According to RPA@r²SCAN, WRuCuNi [Pmmm] has an energy of mixing from WRuNi2 and WRuCu2 in the P4/mmm structure of 11.81 meV/atom.